According to DFT-HSE06, a substitutional Be impurity at the Al site neighboring a substitutional Ge impurity at the Al site in wurtzite AlN [No. 186] (charge +1, spin 1/2, about C1 symmetry, nucleus: Al with 4 N at 1.87 to 1.90 Å, 1.89 Å from the atom with the most spin) (remark: the isotropic part lacks core polarization) has a ²⁷Al isotropic hyperfine coupling constant of -27.0 MHz and a ²⁷Al dipolar hyperfine coupling b (A∥ = a_iso + 2b) of 1.02 MHz.